Computed values

NaScAg2Cl6 (space group R3), at 3 GPa by DFT-PBEsol -> calculated lowest direct bandgap 2.553 eV
Ti₂PbBaO₆ (space group Pmm2, orthorhombic) by DFT-HSE06 -> calculated lowest direct bandgap 3.483 eV
K2YBiS4 (space group P2/m) by PBE0 -> calculated lowest direct bandgap 3.677 eV
indium tantalate (InTaO₄) (space group P1, triclinic) by vdW-DF-C09 -> calculated lowest direct bandgap 2.911 eV
BaLa2O4 (space group Cmcm) by PBEsol+D3 -> calculated lowest direct bandgap 2.613 eV
ordered Ga₀.₇₅Al₀.₂₅As₀.₇₅Sb₀.₂₅ (space group R3m, rhombohedral) by DFT-HSE06 -> calculated lowest direct bandgap 0.683 eV
Pb₃CaGe₂O₈ (space group C2, monoclinic) by DD-r²SCANH -> calculated lowest direct bandgap 4.912 eV
Zn₂Hg₂SnS₅ (space group C222₁, orthorhombic) by DFT-HSE06 -> calculated lowest direct bandgap 1.446 eV
ZrSeS (space group P-4m2, tetragonal), +0.5% axial strain in the [100] direction by DFT-HSE06 -> calculated lowest direct bandgap 0.756 eV
zirconium molybdate (ZrMo₂O₈) (space group C2/m, monoclinic), -1.6% axial strain in the [001] direction by HSE06+D3(BJ) -> calculated lowest direct bandgap 4.454 eV
B3P2As (space group Pmm2), at 4 GPa by GW (G₀W₀@PBE) -> calculated lowest direct bandgap 1.798 eV
CsLaSeTe (space group R3m), on the lattice of CsLaSTe by WC -> calculated lowest direct bandgap 1.945 eV
Mg₂SnF₆ (space group P-62m, hexagonal), +1% axial strain in the [0001] direction by PBE0@PBE -> calculated lowest direct bandgap 6.255 eV
SrPS₄ (space group P-1, triclinic) by DFT-r2SCAN -> calculated lowest direct bandgap 2.595 eV
CdLi₂SiSe₄ (space group I-42m, tetragonal) by DFT-PBEsol -> calculated lowest direct bandgap 1.931 eV
ordered MgS₀.₅Te₀.₅ (space group Pmc2₁, orthorhombic) by DFT-r2SCAN -> calculated lowest direct bandgap 2.779 eV
Pt₄AsN₇ (space group R3, rhombohedral) by B3PW91 -> calculated lowest direct bandgap 1.383 eV
Mg2Pb5S5Se2 (space group R3m) by HISS -> calculated lowest direct bandgap 1.233 eV
CuLu₃GeS₇ (space group P6₃, hexagonal) by DFT-PBEsol -> calculated lowest direct bandgap 1.620 eV
magnesium sulfide (MgS) (space group P3m1, trigonal) by MN15-L -> calculated lowest direct bandgap 4.382 eV
Sr₂TeSeV₄O₁₆ (space group C2/m, monoclinic), +0.5% axial strain in the [100] direction by DFT-PBEsol -> calculated lowest direct bandgap 1.715 eV
SnWO₄ (space group Pnna, orthorhombic), strained +4.5% in shear between [001] and [100] by DFT-PBEsol -> calculated lowest direct bandgap 1.109 eV [experiment: unstrained SnWO4 (β, P213): optical gap = 2.91 eV (powder, microcubes)]
ordered Cs₀.₅K₀.₅TiO₆I (space group C2, monoclinic), biaxially strained by +1.6% in the (001) plane by GW (G₀W₀@PBE) -> calculated lowest direct bandgap 4.326 eV
scandium(III) sulfide (Sc₂S₃) (space group Fddd, orthorhombic), uniaxially strained by +1.6% along [001], zero transverse strain by DFT-r2SCAN -> calculated lowest direct bandgap 1.412 eV [experiment: unstrained Sc2S3 (Fddd): band gap = 2.8 eV]